rhombohedral Al1 As3 Ga3 Sb1 (R3m), ε_biax = -1.2% in the (0001) plane by HSE06 => mean atomic volume 24 Å^3/atom
trigonal Bi3 Sb2 Sc1 Se9 (P3m1) by LDA => mean atomic volume 26 Å^3/atom
trigonal C1 Cr3 N5 Ti3 (P3m1) by MACE-MPA-0 (machine-learned potential) => mean atomic volume 9 Å^3/atom
trigonal Bi1 Cd1 Sb1 Zn2 (P-3m1), ε_biax = -1% in the (0001) plane by N12 => mean atomic volume 24 Å^3/atom